First-principles data

At the hybrid DFT (HSE06) level, the Ca–Ca complex (Ca_Al–Ca_Al) in wurtzite AlN in P6₃mc, hexagonal (charge 0, spin 1, about C1 symmetry, nucleus: Al with 4 N at 1.85 to 1.90 Å, 3.45 Å from the atom with the most spin) (remark: the isotropic part lacks core polarization) shows a principal ²⁷Al hyperfine coupling of smallest magnitude of -14.4 MHz, a principal ²⁷Al hyperfine coupling of second-largest magnitude of -15.3 MHz and an aluminum-27 A-tensor principal value with the largest magnitude of -15.7 MHz.